Within DFT-r2SCAN, an O atom (bonded to 2 In and 1 Ga; 3.41 Å from the defect) at an O vacancy holding one H (charge -1; as H on metal; the missing O was bonded to 1 In, 2 Ga and 1 Zn; nearest metals Ga at 1.8 Å, Ga at 2.2 Å, In at 2.5 Å, Ga at 3.0 Å and Zn at 3.2 Å) in amorphous In-Ga-Zn oxide (In:Ga:Zn = 3:2:1) (remark: not checked against measurements; a learned potential made the glass; it may ionize in a larger cell; metals trap two of the electrons, and in HSE06 such forms are almost never as stable as charge +1; includes a lasting rearrangement of the glass; without the cell's charged background, about 0.2 eV higher per unit of positive charge; with the core hole its sign may differ) is found to have an initial-state O 1s core-level binding energy shift relative to the O average in the defect-free film of 0.08 eV and an initial-state O 1s core-level binding energy shift relative to the same atom in the defect-free structure of 0.20 eV.
the reaction NiCp2* → Ni(cyclo[CCHCHCHCH])(Cp)* + H* on Ni/Si-terminated NiSi(010) (axes b < a < c) was studied in harmonic transition-state theory on rev-vdW-DF2 (remark: this method missed its lab check on barriers; an adsorbate's ring lies on the surface, and has nearly left its metal), where its log10 of the reverse rate constant in s⁻¹ at 300 °C, per site at unit coverages equals -8.9.
Within r2SCAN+rVV10, the band of the symmetric N-H stretch of weakly hydrogen-bonded NH2 bonded to Hf (one mode per cell) at the reacting site before the step N-H* + N-Hf(NH2)3* → (N)2Hf(NH2)2* + NH3 (earlier: HfCl4 binds at N-H and loses Cl as HCl, then NH3 replaces the grafted group's Cl with NH2, releasing HCl (three times)) on AlN(10-10) with 1 ML NH2 atop surface Al and 1 ML H atop surface N (one per site) (supercell cross-section 0.9 nm²) (remark: rough for a hydrogen-bonded group) is found to have a Morse-estimated fundamental ν_01 of 3287 cm^-1.
Within HSE06 + one-dimensional multiphonon theory, Au on Hf's site in HfZrO4 (Pc) (net spin 1 μB at charge 0 and 0 μB at charge -1) (remark: the host also self-traps holes; near or past the s-wave limit, so it only shows fast capture; depends on where the coupling is taken; such values missed their lab check badly, and real capture can be far faster) is found to have a direct multiphonon hole capture cross-section at 300 K, charge state -1 of 8e-14 cm², a direct multiphonon hole capture cross-section at 150 K, charge state -1 of 1.2e-13 cm², a direct multiphonon hole capture cross-section at 450 K, charge state -1 of 6.7e-14 cm², a hole capture coefficient C_p at 300 K by direct multiphonon capture, initial charge state -1 of 5.9e-07 cm³/s and an activation energy of the hole capture cross section near 300 K for charge state -1 of -0.01 eV.
The band of the Si-O stretch of OH bonded to Si (one mode per cell) at the reacting site after the step O-H* + Ru(EtCp)(dmpd) → O-Ru(EtCp)* + Hdmpd (dmpd = 2,4-dimethylpentadienyl) on OH-terminated α-cristobalite SiO2(101) with 4.9 single Si-OH groups per nm² (supercell cross-section 1.6 nm²) was studied in DFT-PBEsol (remark: the product may have lower forms), where its average length of the bonds undergoing the stretching vibration equals 1.639 Å.
Within DFT-r2SCAN, Sb substituting for Si at the (114)[1-10] symmetric tilt grain boundary in C11b WSi2 (substituting on the most compressed Si site, one solute atom per 0.82 nm²) (remark: not checked against measurements) is found to have an impurity segregation energy with respect to a substitutional lattice site in bulk WSi2 (negative if bound) of 0.32 eV.
an O dangling bond (backed by two Hf) with F in place of the O near the interface of amorphous HfO2 on monolayer MoS2 (within non-crystalline HfO2, 1.2 Å from interface no. 2) was studied in r2SCAN+rVV10 (remark: one site in one model; not checked against measurements), where its passivation reaction energy (negative if exothermic) exchanging atoms with F2 molecules and O2 molecules (Fermi level at mid-gap of monolayer MoS2) equals -2.41 eV.
An ordered monolayer of the thiol C11H25NS (R-SH → RS* + ½ H2, R = 11-aminoundecyl) on bare TiN(100) (3.74 molecules per nm², 1 per cell) was studied in rev-vdW-DF2 (remark: this kind of calculation missed its lab check), where its film thickness from the topmost atom of the uncoated substrate to the topmost atom of the monolayer, ignoring hydrogen equals 11.2 Å.
Within DFT-HSE06, carbon at an interstitial site in monoclinic zirconium dioxide (P21/c, monoclinic) (spin magnetic moments of 1 and 0 μB in charge states -1 and -2, respectively, metastable in charge state -1) (remark: one charge is never the lowest (negative U); such values missed their lab check) is found to have an E_rel (q = -1, from the q = -2 geometry) of 1.08 eV, a Huang–Rhys factor on the q = -1 potential energy surface, starting from the q = -2 structure of 27, an effective mode energy in charge state -1, one-dimensional -1/-2 configuration coordinate of 34 meV, an E_rel (q = -2, from the q = -1 geometry) of 1.11 eV, a Huang–Rhys factor on the q = -2 potential energy surface, starting from the q = -1 structure of 24 and an effective mode energy in charge state -2, one-dimensional -1/-2 configuration coordinate of 41 meV.
An O atom (bonded to 1 Si at 1.58 Å and 1 Al at 1.74 Å with an angle of 142°; bonded to the added Al; 3.6 Å into the amorphous SiO2 from the electrode's outer plane) at Al on Si's site (3.0 Å into the amorphous SiO2 from the electrode's outer plane) in a stack of sandwich of non-crystalline SiO2 between tungsten (110) slabs enriched in oxygen by 1.8 atoms per nm² was studied in LAK ΔSCF on r2SCAN geometries (remark: atoms' shifts narrowly missed their lab check; one small model of the interface; the stack has a lower, rebuilt form; includes a wider rearrangement of the stack; the shift's zero is unsure by a few tenths of an eV), where its shift in the oxygen 1s core-electron binding energy from its mean between 3 and 5.5 Å from the metal in defect-free amorphous SiO2 equals -1.10 eV.
Within DFT-r2SCAN, near-interfacial V_O defect with one H atom added, a-ZrO2 on a-SiO2 (within non-crystalline ZrO2, 0.3 Å from interface no. 1) (remark: one site in one model; includes a wider rearrangement of the stack; its depth differs with its charge; not checked against measurements) is found to have a binding energy (positive if bound) relative to interstitial H 4.0 Å into the amorphous SiO2, Fermi level at the CBM of amorphous ZrO2 of 1.26 eV.
Within PBEsol + spin-orbit coupling + Landauer transport, Cu at the Σ5 (001) twist grain boundary in fcc Ir (substituting for Ir, 2.71 solute atoms per nm²) (remark: the same calculation in r2SCAN missed its lab check on pure metals' clean boundaries; may not be converged) is found to have an added area-specific resistance vs. the undoped boundary of 0.122 fΩ m², an areal resistance of 0.734 fΩ m², a R̄ of 58.5 % and a Landauer conductance divided by cross-sectional area of 0.7974 ×10¹⁵ S/m².